DFT results

1. cubic HfV<sub>2</sub>O<sub>7</sub> [Pa-3, #205], substitutional cobalt on the hafnium site: r²SCAN with HSE06 band edges (remark: further charges may be stable) zero-phonon energy for electron capture at a centre of charge +2 3.53 eV, lattice reorganization energy λ (e⁻ capture, initial q = +2) 0.32 eV, vertical emission energy for radiative electron capture by the +2 state 3.21 eV, PL band width W(300 K) for electron capture by the +2 state 0.30 eV
2. Sc<sub>3</sub>InS<sub>6</sub> [R3, #146], antisite sulfur on the indium sublattice: r²SCAN with HSE06 band edges zero-phonon energy for electron capture at a centre of charge 0 1.43 eV, lattice reorganization energy λ (e⁻ capture, initial q = 0) 0.65 eV, average vibrational quantum for electron capture by a centre of charge 0 23 meV, lower bound on the Huang–Rhys factor S for electron capture in charge state 0 28.8, classical ΔE<sub>b</sub> for nonradiative electron capture at charge 0 0.23 eV, vertical emission energy for radiative electron capture by the 0 state 0.78 eV
3. ZrP<sub>2</sub>O<sub>7</sub> [Pnnm, #58], substitutional sulfur on the oxygen site, site multiplicity 8, Wyckoff letter h, frac. coords 0.2 0.93 0.27: r²SCAN with HSE06 band edges (remark: further charges may be stable; The perfect crystal gains by a distortion that a defect or a carrier set off in another calculation, so it is probably unstable at 0 K, and these numbers are for the undistorted form) zero-phonon energy for electron capture at a centre of charge +1 4.59 eV, lattice reorganization energy λ (e⁻ capture, initial q = +1) 1.14 eV, average vibrational quantum for electron capture by a centre of charge +1 79 meV, lower bound on the Huang–Rhys factor S for electron capture in charge state +1 14.4, classical ΔE<sub>b</sub> for nonradiative electron capture at charge +1 2.62 eV, vertical emission energy for radiative electron capture by the +1 state 3.45 eV
4. Er<sub>2</sub>Ge<sub>2</sub>O<sub>7</sub> [P4<sub>1</sub>2<sub>1</sub>2, #92], substitutional fluorine on the oxygen site, Wyckoff 8b, (x, y, z) = (0.03, 0.08, 0.87): r²SCAN with HSE06 band edges zero-phonon line for hole capture in charge state -1 3.75 eV, E<sub>rel</sub> (h⁺ capture at q = -1) 1.43 eV, mean phonon energy ħω for hole capture at q = -1 54 meV, classical barrier height E<sub>b</sub> for nonradiative h⁺ capture at q = -1 0.93 eV, emission peak energy for radiative hole capture in charge state -1 2.31 eV, emission FWHM at 300 K for hole capture in charge state -1 0.74 eV
5. trigonal Te [P3<sub>1</sub>21, #152], substitutional fluorine: r²SCAN+rVV10 with HSE06 band edges zero-phonon energy for electron capture at a centre of charge 0 0.40 eV, lattice reorganization energy λ (e⁻ capture, initial q = 0) 0.18 eV, average vibrational quantum for electron capture by a centre of charge 0 10 meV, lower bound on the Huang–Rhys factor S for electron capture in charge state 0 17.5, classical ΔE<sub>b</sub> for nonradiative electron capture at charge 0 0.07 eV
6. 2H-WSe2 [P63/mmc], F on Se's site: DD-RSH-CAM zero-phonon energy for electron capture at a centre of charge +1 0.81 eV, lattice reorganization energy λ (e⁻ capture, initial q = +1) 0.52 eV, average vibrational quantum for electron capture by a centre of charge +1 19 meV, lower bound on the Huang–Rhys factor S for electron capture in charge state +1 27.0, classical ΔE<sub>b</sub> for nonradiative electron capture at charge +1 0.04 eV
7. beta-Ga<sub>2</sub>Se<sub>3</sub>, gallium self-interstitial: r²SCAN with HSE06 band edges zero-phonon line for hole capture in charge state +2 1.13 eV, E<sub>rel</sub> (h⁺ capture at q = +2) 0.47 eV, mean phonon energy ħω for hole capture at q = +2 21 meV, S (Huang–Rhys, lower bound) for h⁺ capture at q = +2 22.2, classical barrier height E<sub>b</sub> for nonradiative h⁺ capture at q = +2 0.23 eV, emission peak energy for radiative hole capture in charge state +2 0.65 eV
8. MgCdTe<sub>2</sub> [Pmc2<sub>1</sub>, #26], tellurium self-interstitial: r²SCAN+rVV10 with HSE06 band edges (remark: further charges may be stable) zero-phonon energy for electron capture at a centre of charge +1 1.93 eV, lattice reorganization energy λ (e⁻ capture, initial q = +1) 0.26 eV, average vibrational quantum for electron capture by a centre of charge +1 19 meV, lower bound on the Huang–Rhys factor S for electron capture in charge state +1 14.0, classical ΔE<sub>b</sub> for nonradiative electron capture at charge +1 2.65 eV, vertical emission energy for radiative electron capture by the +1 state 1.67 eV
9. WO3 [P21/c], Sb on W's site: HSE06 hybrid DFT zero-phonon energy for electron capture at a centre of charge 0 2.14 eV, lattice reorganization energy λ (e⁻ capture, initial q = 0) 1.47 eV, average vibrational quantum for electron capture by a centre of charge 0 56 meV, lower bound on the Huang–Rhys factor S for electron capture in charge state 0 26.3, classical ΔE<sub>b</sub> for nonradiative electron capture at charge 0 0.08 eV
10. Be2TeSe [I-42d], interstitial Se: r²SCAN with HSE06 band edges zero-phonon energy for electron capture at a centre of charge +2 2.50 eV, lattice reorganization energy λ (e⁻ capture, initial q = +2) 0.78 eV, vertical emission energy for radiative electron capture by the +2 state 1.72 eV, PL band width W(300 K) for electron capture by the +2 state 0.49 eV
11. Bi<sub>4</sub>Ta<sub>2</sub>O<sub>11</sub> [P-1, #2], oxygen self-interstitial: r²SCAN with HSE06 band edges (remark: further charges may be stable) zero-phonon energy for electron capture at a centre of charge -1 2.97 eV, lattice reorganization energy λ (e⁻ capture, initial q = -1) 1.45 eV, average vibrational quantum for electron capture by a centre of charge -1 51 meV, classical ΔE<sub>b</sub> for nonradiative electron capture at charge -1 0.39 eV, vertical emission energy for radiative electron capture by the -1 state 1.51 eV, PL band width W(300 K) for electron capture by the -1 state 0.74 eV
12. Ag2MgSnS4 [I-4], S vacancy: r²SCAN with HSE06 band edges (remark: further charges may be stable) zero-phonon energy for electron capture at a centre of charge +1 1.41 eV, lattice reorganization energy λ (e⁻ capture, initial q = +1) 0.57 eV, average vibrational quantum for electron capture by a centre of charge +1 24 meV, lower bound on the Huang–Rhys factor S for electron capture in charge state +1 23.9, classical ΔE<sub>b</sub> for nonradiative electron capture at charge +1 0.30 eV, vertical emission energy for radiative electron capture by the +1 state 0.83 eV